First-principles data

| Formula | Space group | Theory | Remark | D(E) averaged from about 0.4 eV below to about 0.4 eV above EF [states/eV per atom] | Spin polarization near the Fermi level [%] | Largest on-site spin moment [μ_B] |
|---|---|---|---|---|---|---|
| Ba2CoOsO6 | I4/mmm, #139 | MVS | not the ground state; doubtful | 0.425 | -99.94 | 2.939 |